{"formula": "amorphous In-Zn-O with In:Zn = 1:1", "case": "O atom (bonded to 1 In and 2 Zn at 1.87 to 2.06 Å), pristine, quenched model 1", "xc": "HSE06 on r²SCAN geometries", "remark": "such values missed their lab check; a learned potential made the glass", "¹⁷O C_Q [MHz]": 4.16}
{"formula": "wurtzite AlN alloyed with Y at 16.7% of cation sites, with Y filling contiguous (0001) planes in turn", "case": "no applied stress or strain, Al40Y8N48 cell, mono-domain", "xc": "r²SCAN", "remark": "the same calculation in r2SCAN+rVV10 missed its lab check", "piezoelectric strain constant d33 [pm/V]": 5.9, "piezoelectric strain constant d31 [pm/V]": -2.5, "piezoelectric strain constant d15 [pm/V]": -11.8, "piezoelectric strain coefficient d33,f of a laterally clamped film, along c [pm/V]": 4.10}
{"formula": "In-Ga-Zn oxide (amorphous, 3:1:1 metal atomic ratio)", "case": "In atom (with a share of the trapped electrons; neighbours O at 2.13, 2.18 and 2.34 Å; nearest metal Zn at 2.61 Å; 2.87 Å from the defect) at interstitial H (charge -1; as a hydroxyl; nearest metals In at 2.7 Å, In at 2.8 Å, In at 2.9 Å, Ga at 2.9 Å and Zn at 3.1 Å)", "xc": "r²SCAN", "remark": "such values missed their lab check, which had only other elements; a learned potential made the glass; it may ionize in a larger cell; metals trap two of the electrons, and in HSE06 such forms are almost never as stable as charge +1; includes a lasting rearrangement of the glass", "¹¹⁵In quadrupolar coupling constant C_Q [MHz]": 273, "asymmetry parameter η of the electric field gradient tensor": 0.71}
{"formula": "NZr", "sg": "Fm-3m, cubic", "case": "Si_N defect", "xc": "PBEsol on r²SCAN geometries", "remark": "not checked against measurements", "Si impurity formation energy, referenced to bulk Si and N2 [eV]": 5.78}
{"formula": "antipolar Pbca phase of Hf0.5Zr0.5O2 with Mg substituted on 3.12% of the cation sites and 1.56% of the O sites vacant for charge compensation", "case": "coherent with the (001) plane of the polar phase at +2% biaxial strain, in its own most stable orientation, one SQS supercell (Zr16Hf15MgO63)", "xc": "HSE06 on r²SCAN+rVV10 geometries", "remark": "not checked against measurements", "highest occupied state relative to that of the polar Pca2_1 film (anion alignment) [eV]": -0.10, "conduction band edge relative to that of the polar Pca21 film, with levels aligned at the anions [eV]": 0.16}
{"formula": "polar orthorhombic (Pca21) HfO2 with Y on 6.25% of the cation sites and compensating vacancies on 1.56% of the O sites", "case": "(001) film at +2% biaxial strain, one quasi-random Hf30Y2O63 cell", "xc": "GGA-PBEsol", "remark": "not checked against measurements", "unit-cell edge length a [Å]": 5.346, "lattice parameter b [Å]": 5.134, "c [Å]": 5.011}
{"formula": "In-Ga-Zn oxide (amorphous, 1:1:2 metal atomic ratio)", "case": "O atom (neighbours Ga at 1.86 Å (which has 4 O), Zn at 1.97 Å (4 O), In at 2.04 Å (5 O); 3.13 Å from the defect) at an O vacancy (charge 0; the missing O was bonded to 1 In and 2 Ga; nearest metals Ga at 1.5 Å, Ga at 1.6 Å, In at 2.3 Å, Zn at 3.1 Å and Ga at 3.4 Å), spectrum broadened by 1 eV, photon energies calibrated using the experimental ZnO peak", "xc": "LAK with a full core hole on r²SCAN geometries", "remark": "such values missed their lab check; a learned potential made the glass", "oxygen K-edge photoabsorption onset (defined by σ reaching 0.25 Mb) [eV]": 531.47, "centroid energy of the O K-edge absorption spectrum between 528 and 548 eV [eV]": 538.39, "energy position of peak 1 of 2 in the O K-edge X-ray absorption near-edge structure [eV]": 535.7, "photon energy of O K-edge absorption peak 2 of 2 [eV]": 542.5}
{"formula": "one Rh atom adsorbed on 6% biaxially tensile-strained free-standing monolayer h-BN with a single B vacancy", "xc": "rev-vdW-DF2 on r²SCAN+rVV10 geometries", "remark": "not checked against measurements; leaving the opening costs more", "penetration barrier through the sheet from the landing site [eV]": 1.05}
{"formula": "amorphous Ta2O5 with 4.7 OH per 100 Å² of surface", "case": "tetrakis(dimethylamido)hafnium adsorbed on a full inhibitor layer of acetylacetone (enol) (bound by Hacac + OH* → C5H7O2* + H2O; 3.1 per nm²), less one molecule per cell,, 1.27 nm² supercell", "xc": "r²SCAN+rVV10", "remark": "one patch of a glass that a learned potential made; the slab has a lower form", "minimum interatomic distance between Hf of the adsorbed molecule and O of the substrate surface [Å]": 2.57, "elevation of the precursor's Hf above the highest non-hydrogen atom of the undisturbed layer [Å]": -1.3, "net charge of the adsorbed molecule by Bader charge analysis [e]": 0.03}
{"formula": "gas-phase dissociative ionization e⁻ + MoO2Cl2(OMe2) → MoOCl2(OMe2)⁺ + O + 2 e⁻", "xc": "ωB97M-V//ωB97X-D3(BJ)", "remark": "not checked against measurements", "thermochemical threshold Eth(0 K) [eV]": 12.89}
{"formula": "Si segregated at the Σ9 (221)[1-10] symmetric tilt grain boundary in fcc Ir", "case": "X_Ir substitutional at the GB, distance to GB plane 3.7 Å, one X atom per 0.89 nm²", "xc": "r²SCAN", "remark": "this method missed its lab check", "solute binding energy relative to a substitutional site in bulk Ir, negative if bound [eV]": -0.14}
{"formula": "appearance of Cl⁺ from gaseous ZrCl2(OH)2 under electron impact (co-products: ZrCl(OH)2 + 2 e⁻)", "xc": "CCSD(T)//ωB97X-D3(BJ)", "remark": "not checked against measurements", "thermochemical threshold Eth(0 K) [eV]": 17.94}
{"formula": "Ta solute at the fcc Cu Σ3 (112)[1-10] STGB", "case": "Cu-site substitution, solute areal density 6.39 nm⁻²", "xc": "r²SCAN + Landauer transport", "remark": "this method missed its lab check on pure metals' clean boundaries; the solute changed the boundary's structure; may not be converged", "change in specific resistance relative to the clean grain boundary [fΩ m²]": 0.486, "area-normalized resistance [fΩ m²]": 0.591, "average probability of electron reflection [%]": 40.0, "G/A (Landauer) [×10¹⁵ S/m²]": 0.6762}
{"formula": "gas-phase reaction SbH2(OSiMe3) → SbH2 + OSiMe3", "xc": "PBE0-D3(BJ)", "remark": "not checked against measurements", "ΔH_diss(298 K) of the bond [kJ/mol]": 320.9, "ΔS_rxn at 298 K and 1 bar [J/(mol K)]": 162}
{"formula": "one Pd atom on free-standing monolayer 1T-TiS2 with two S vacancies, one in each face and as close as they can be", "xc": "rev-vdW-DF2 on r²SCAN+rVV10 geometries", "remark": "the same calculation in r2SCAN+rVV10 missed its lab check; includes a lasting relaxation of the sheet; the empty opening is metastable", "E_ads at the most favorable site, referenced to the isolated atom, positive for binding [eV]": 3.74, "relative energy of the permeation transition state (reference: isolated atom) [eV]": -3.20, "ΔE_min (ref. adatom on pristine sheet) [eV]": -0.34, "energy at the top of the pass-through path measured from the adatom state on the pristine monolayer [eV]": 0.21}
{"formula": "HfO2:Sr (Pca2₁, 3.12% cation-site substitution, 1.56% of O sites vacant for charge balance)", "case": "(111) layer under equibiaxial strain of -1%, one Hf31SrO63 special quasi-random cell, domain-wall-free switching through Pbcm with oxygen displaced across the cation layers", "xc": "r²SCAN", "remark": "not checked against measurements", "transition-state energy for polarization switching, relative to the initial polar state [meV per formula unit]": 167.9, "end-point energy difference of the switching path (final minus initial) at fixed dopant arrangement [meV per formula unit]": -0.5, "switched charge density along c divided by two (Ps) [μC cm⁻²]": 66.0}
{"formula": "OH-terminated a-SiO2 (4.1 groups/nm²) following O–H* + Mo[N(CH3)2]4(g) → O–Mo[N(CH3)2]3* + HN(CH3)2(g)", "case": "H2 adsorbed, 1.45 nm² supercell", "xc": "optB88-vdW//r²SCAN+rVV10", "remark": "not checked against measurements; one patch of a glass that a learned potential made; the adsorbed molecule has a nearly broken bond; the slab has a lower form", "molecular adsorption energy (negative if bound) [eV]": -0.09}
{"formula": "InGaZnO4 (amorphous, quench rate = 270 K/ps)", "case": "O atom (neighbours Ga at 1.90 Å (which has 3 O), Zn at 1.98 Å (4 O), Zn at 2.02 Å (4 O), In at 2.15 Å (5 O); 2.28 Å from the defect) at an O vacancy (charge +1; the missing O was bonded to 1 In and 2 Ga; nearest metals Ga at 1.5 Å, Ga at 1.7 Å, In at 2.4 Å, In at 3.4 Å and In at 3.7 Å)", "xc": "LAK on r²SCAN geometries", "remark": "a learned potential made the glass; this form is never the stable one in HSE06", "s-orbital spin population in the atom's PAW sphere [electrons]": 0.006, "p-electron spin moment of the atom within its PAW sphere [electrons]": 0.070}
{"formula": "second intermediate in the aqueous oxidation of the Si-Si bond of SiH(SiH3)F-SiH3 (a cluster model of silicon) by HO2⁻", "case": "3 further explicit waters, etchant at 1 mol/L, multistep oxidation; at this point: with the bond whole", "xc": "ωB97M-V/SMD//B3LYP-D4", "Wiberg bond index (WBI) for the Si-Si bond to the departing group": 0.97, "IAO atomic charge at the Si centre [e]": 0.57, "intrinsic atomic orbital (IAO) charge of the departing silicon [e]": 0.61}
{"formula": "the aqueous cleavage of the Ge-Ge bond of GeH2(GeH3)-GeH3 (a cluster model of germanium) by HF with acetic acid", "case": "3 further explicit waters, etchant at 1 mol/L, its parts already together, direct path with no adduct", "xc": "ωB97M-V/SMD//B3LYP-D4", "remark": "this method missed its lab check; the change with temperature is unreliable; ωB97M-V's barriers for Ge and SiGe are far above those from measured etch rates", "ΔG‡(80 °C, largest rise from reactants or any earlier minimum) [kJ/mol]": 166.0, "log10 of the Eyring rate constant per bond (s⁻¹) at 80 °C and 1 M preassociated etchant": -11.7}
{"formula": "hexagonal La2O3", "case": "v_La defect, charge -2, spin 1/2, about Cs symmetry, nucleus: O with 4 La at 2.36 to 2.55 Å and 1 O at 2.41 Å, part of the defect, 2.41 Å from the atom with the most spin", "xc": "r²SCAN on HSE06 geometries", "remark": "this charge is never the stable one; the state is in doubt; in a test radical the isotropic part was over 25% off the all-electron value", "isotropic hyperfine parameter a for ¹⁷O [MHz]": -54.2, "¹⁷O axial hyperfine parameter b with A∥ = a + 2b [MHz]": -48.7}
{"formula": "Si2N2O", "sg": "Cmc21", "case": "vacancy of N next to interstitial H, charge -1, spin 1/2, about C1 symmetry, nucleus: Si with 1 O at 1.65 Å, 2 N at 1.75 to 1.77 Å and 1 Si at 2.52 Å, 3.11 Å from the atom with the most spin", "xc": "r²SCAN on HSE06 geometries", "remark": "this charge is never the stable one; the isotropic part lacks core polarization", "²⁹Si isotropic hyperfine coupling constant [MHz]": -386, "anisotropic ²⁹Si hyperfine constant b (A∥ = a + 2b) [MHz]": -18.7}
{"formula": "dissociative electron capture by gaseous GeF(NH2)3 to form the GeF(NH2)2⁻ anion and neutral NH2", "xc": "PBE0-D3(BJ)//ωB97X-D3(BJ)", "remark": "not checked against measurements", "thermochemical threshold Eth(0 K) [eV]": 1.64}
{"formula": "diamond cubic Si", "sg": "Fd-3m, cubic", "case": "Ir_Si defect, charge state q = 0, spin S = 1/2, defect density 1×10²⁰ cm⁻³", "xc": "HSE06 (partly with r²SCAN force constants) + T-matrix and Boltzmann transport", "remark": "the same calculation in r2SCAN missed its lab check; leaves out scattering by the defect's spin or reorientation; rough, as its electronic state depends on the k-points", "κL (300 K, defect mass perturbation only) [W/m-K]": 61.9, "lattice thermal conductivity κL at 300 K including only the force-constant perturbation of the defect [W/m-K]": 64.6}
{"formula": "an O vacancy with added Cl near the interface of amorphous HfO2 on amorphous In2O3", "case": "2.4 Å into the amorphous In2O3 from interface 1", "xc": "r²SCAN", "remark": "one site in one model; a lower structure may be missing; not checked against measurements", "passivation reaction energy referenced to Cl2 molecules, with the Fermi level at mid-gap of amorphous In2O3 (negative = exothermic) [eV]": 0.65, "reaction energy of passivation by HCl with release of 1/2 H2, Fermi level at midgap of amorphous In2O3 (negative = exothermic) [eV]": 1.62}
{"formula": "wurtzite AlN", "case": "Ni_i defect, charge state q = 0", "xc": "r²SCAN", "interatomic separation r(Ni-N) for the 3 N atoms closest to Ni [Å]": 1.94, "stretching force constant between nickel and each of its 3 nearest nitrogen atoms [eV/Å²]": 9.1, "interatomic separation r(Ni-Al) for the 3 Al atoms closest to Ni [Å]": 2.17, "stretching force constant between nickel and each of its 3 nearest aluminum atoms [eV/Å²]": 8.7, "nickel–aluminum separation for the 4th to 6th closest neighbouring aluminum atoms [Å]": 2.39, "Ni–Al stretching force constant for the 4th to 6th nearest Al atoms [eV/Å²]": 3.4}
{"formula": "CH2NH adsorbed on Al-terminated γ-TiAl(110)", "xc": "detailed balance with unit sticking on RPBE//rev-vdW-DF2", "remark": "the same calculation in rev-vdW-DF2 missed its lab check on binding energies", "log10 k_des (s⁻¹) at 200 °C": 10.7, "log10 k_des (s⁻¹) at 300 °C": 12.0, "log10 k_des (s⁻¹) at 400 °C": 12.8}
{"formula": "In-Ga-Zn oxide (amorphous, 5:1:6 metal atomic ratio)", "case": "In atom (neighbours O at 2.04, 2.08, 2.12, 2.20 and 2.24 Å; nearest metal In at 3.02 Å; 3.03 Å from the defect) at interstitial H (charge 0; as H on metal; nearest metals Zn at 1.7 Å, Zn at 1.7 Å, In at 3.0 Å, Ga at 3.3 Å and Zn at 3.7 Å)", "xc": "HSE06 on r²SCAN geometries", "remark": "a learned potential made the glass; the structure isn't a minimum in HSE06; this method's Ga and In couplings were 30 to 70% too small in two measured radicals; the isotropic part lacks core polarization; this form is never the stable one in HSE06", "isotropic part of the ¹¹⁵In hyperfine tensor [MHz]": -39.5, "principal ¹¹⁵In hyperfine coupling constant of least magnitude [MHz]": -39.2, "¹¹⁵In A-tensor principal value (middle by absolute value) [MHz]": -39.3, "principal ¹¹⁵In hyperfine coupling constant of greatest magnitude [MHz]": -40.1}
{"formula": "a Ge dangling bond (backed by three Ge) near the interface of GeO2 on Ge(001)", "case": "1.5 Å into the Ge from interface 2, total charge 0, reaction: Ge• + H2 → Ge-H + H", "xc": "r²SCAN", "remark": "one path at one site in one model; the released atom ends up bonded, not free; only H's modes are counted; not checked against measurements", "zero-point vibrational energy (ZPVE) correction to the forward barrier height, with H [eV]": -0.124, "zero-point vibrational energy (ZPVE) correction to the forward barrier height, deuterium case [eV]": -0.088, "ZPE(transition state) − ZPE(final state) for hydrogen [eV]": -0.134, "ZPVE correction to the reverse reaction barrier with D [eV]": -0.095, "ZPE(final state) − ZPE(initial state), H isotope [eV]": 0.010, "ZPE correction to the reaction energy (D) [eV]": 0.007}
{"formula": "isolated slab with 6 metal-atom layers built from bulk non-polar Pbcn HfO2 in the (100) orientation", "case": "indexed with a = 4.9 Å, b = 5.7 Å, c = 5.2 Å, 1 × (O → 2 F) per 30 Å² surface cell on each side", "xc": "r²SCAN+rVV10", "remark": "not checked against measurements", "effective coordination number in cation layer 1 from the surface, averaged over both faces": 5.2, "effective coordination number in cation layer 2 from the surface, averaged over both faces": 5.9, "effective coordination number in cation layer 3 from the surface, averaged over both faces": 5.9}
{"formula": "zinc-blende AsGa", "sg": "F-43m, cubic", "case": "N_i defect, charge 0, spin 1/2, about C2v symmetry, nucleus: As with 4 Ga at 2.43 to 2.46 Å, 3.67 Å from the atom with the most spin, mean of 4 alike", "xc": "r²SCAN on HSE06 geometries", "remark": "the isotropic part lacks core polarization; in a test radical the isotropic part was over 25% off the all-electron value", "isotropic part of the ⁷⁵As hyperfine interaction [MHz]": 41.7, "b(⁷⁵As) (anisotropic hf term, A∥ = a + 2b) [MHz]": 7.39}
{"formula": "Si-terminated TaSi2(10-12) surface with one Si atom at 1.9 Å depth replaced by W", "xc": "BEEF-vdW on rescaled rev-vdW-DF2 geometries", "remark": "the same calculation in rev-vdW-DF2 missed its lab check on pure metals", "W_Si defect formation energy with chemical potentials from solid W and solid Si [eV]": 2.06, "ΔE_seg (this site minus the equivalent site at 4.2 Å depth) [eV]": -0.28}